Q: What does HSE06 give for YZn2AlGa [F222, no. 22]?
A: The volume is 18.3 Å³ per atom.

Q: What does PBEsol give for InAl4P5 [I-4m2, no. 119]?
A: The transverse speed of sound in a polycrystal is 3.796 km/s and the elastic Debye temperature is 453.9 K.

Q: What does r2SCAN+SOC give for Cu3GeS4 [I-42m]?
A: The density of states within about 0.2 eV of the Fermi level is 0.572 states/eV per atom.

Task: estimate the DSH result for B2AsSb [P-4m2, no. 115] (+4.5% shear strain between [100] and [001]).
Answer: calculated smallest direct gap 1.311 eV

Q: What does PBEsol+DMFT give for Hf2V2C3N [Pmmm, no. 47] (on the lattice of Hf2Ta2C3N)?
A: The largest lasting moment of a d shell in the paramagnet is 0.288 μB, the largest instantaneous moment of a d shell is 1.815 μB and the mass enhancement of the quasiparticles is 1.312.

Task: estimate the r²SCAN result for Ga3AlN3Sb [P3m1, no. 156].
Answer: lowest optical phonon at the zone centre (negative if imaginary) 39.20 cm⁻¹

Task: estimate the r²SCAN result for Cs2AuGaH6 [Cm] (remark: without LO-TO splitting).
Answer: highest zone-center phonon frequency 2083 cm⁻¹

Task: estimate the LDA result for NbWS4 [Amm2].
Answer: calculated band gap 0.00 eV